[r2SCAN meta-GGA] Au2 Ga2 Sr1 (#129), neutral gold-site vacancy (VAu) (4-fold site), 30-atom supercell: density of electronic states g(E) within roughly 0.4 eV on either side of the Fermi level = 0.437 states/eV per atom
[GGA-PBEsol] Ga1 Ru4 Sc5 (#123), neutral scandium-site vacancy (VSc) (site 2 of 3), 40-atom supercell: density of electronic states g(E) within roughly 0.4 eV on either side of the Fermi level = 0.773 states/eV per atom
[HSE06 hybrid DFT] Ge5Si2C9 (P1), Sn substituting for Ge (site 2 of 5), 1 in 15: density of electronic states g(E) within roughly 0.4 eV on either side of the Fermi level = 0.113 states/eV per atom
[r2SCAN meta-GGA] Ba2TiNbO6 (P4/mmm), neutral Ti interstitial, 30-atom cell: density of electronic states g(E) within roughly 0.4 eV on either side of the Fermi level = 0.293 states/eV per atom
[r2SCAN meta-GGA] Ba1 Pd1 Sn3 (#107), neutral palladium self-interstitial (Pd_i), 25-atom supercell: density of electronic states g(E) within roughly 0.4 eV on either side of the Fermi level = 0.315 states/eV per atom
[GGA-PBEsol] rocksalt hafnium monocarbide (#225), magnesium substituting for hafnium (MgHf), 1 out of 16: density of electronic states g(E) within roughly 0.4 eV on either side of the Fermi level = 0.242 states/eV per atom
[GGA-PBEsol] Ni4ZnAl (C2/m): density of electronic states g(E) within roughly 0.4 eV on either side of the Fermi level = 1.072 states/eV per atom
[r2SCAN meta-GGA] Mg8Pt2Bi3 (Cmmm), neutral Bi vacancy (11-fold site), 26-atom cell: density of electronic states g(E) within roughly 0.4 eV on either side of the Fermi level = 0.315 states/eV per atom
[HSE06 hybrid DFT] TiWCoPt (Pmmm): density of electronic states g(E) within roughly 0.4 eV on either side of the Fermi level = 0.630 states/eV per atom
[rev-vdW-DF2] HfZr3NbS10 (P3m1), Sb substituting for S (site 7 of 10), 1 in 30: density of electronic states g(E) within roughly 0.4 eV on either side of the Fermi level = 0.285 states/eV per atom
[HSE06 hybrid DFT] TiSi2 (titanium disilicide) (#153), manganese substituting for titanium (MnTi), 1 out of 9: density of electronic states g(E) within roughly 0.4 eV on either side of the Fermi level = 0.280 states/eV per atom
[rev-vdW-DF2] Al9 Cu2 Ni2 Pt2 (#164): density of electronic states g(E) within roughly 0.4 eV on either side of the Fermi level = 0.216 states/eV per atom
[r2SCAN meta-GGA] Hf6 Mn1 Sn2 (#189), bismuth substituting for tin (BiSn), 1 out of 6: density of electronic states g(E) within roughly 0.4 eV on either side of the Fermi level = 0.823 states/eV per atom
[rev-vdW-DF2] In3 Te4 (#166): density of electronic states g(E) within roughly 0.4 eV on either side of the Fermi level = 0.268 states/eV per atom
[r2SCAN meta-GGA] CoSe (cobalt(II) selenide) (#164), neutral hydrogen interstitial defect (H_i), 36-atom supercell: density of electronic states g(E) within roughly 0.4 eV on either side of the Fermi level = 0.902 states/eV per atom
[GGA-PBEsol] Co7 V1 (#187), neutral antisite vanadium on the cobalt sublattice (site 2 of 3), 24-atom supercell (remark: doubtful): density of electronic states g(E) within roughly 0.4 eV on either side of the Fermi level = 1.184 states/eV per atom, near-E_F spin polarization = -12.34 %, total spin moment m_s of the cell = 16.62 Bohr magnetons, maximum local spin moment = 1.413 Bohr magnetons
[DFT-LDA] CsCl-type VRu: density of electronic states g(E) within roughly 0.4 eV on either side of the Fermi level = 1.569 states/eV per atom
[N12] YCo9Si2 (I41/amd), Pt substituting for Co (12-fold site), 1 in 18: density of electronic states g(E) within roughly 0.4 eV on either side of the Fermi level = 1.241 states/eV per atom, near-E_F spin polarization = -33.13 %, total spin moment m_s of the cell = 15.25 Bohr magnetons, maximum local spin moment = 0.969 Bohr magnetons
[r²SCAN+SOC] Hf2PbC (hafnium lead carbide) (#194), phosphorus substituting for carbon (PC), 1 out of 8: density of electronic states g(E) within roughly 0.4 eV on either side of the Fermi level = 0.381 states/eV per atom
[vdW-DF3-opt2] Al2 C1 (#164), lead substituting for aluminum (PbAl), 1 out of 18: density of electronic states g(E) within roughly 0.4 eV on either side of the Fermi level = 0.146 states/eV per atom
[DFT-LDA] AlB2-type yttrium disilicide, silver substituting for yttrium (AgY), 1 out of 8: density of electronic states g(E) within roughly 0.4 eV on either side of the Fermi level = 0.484 states/eV per atom
[HSEsol] Al1 Nb6 V1 (#200), hafnium substituting for vanadium (Hf_V), 1 out of 4: density of electronic states g(E) within roughly 0.4 eV on either side of the Fermi level = 0.764 states/eV per atom
[vdW-DF] Mn3 Nb1 Ti2 (#123): density of electronic states g(E) within roughly 0.4 eV on either side of the Fermi level = 0.890 states/eV per atom, near-E_F spin polarization = -35.32 %, maximum local spin moment = 1.595 Bohr magnetons
[DFT-LDA] SnTe2 (tin ditelluride) (#164), neutral antisite tin on the tellurium sublattice (SnTe), 27-atom supercell: density of electronic states g(E) within roughly 0.4 eV on either side of the Fermi level = 0.556 states/eV per atom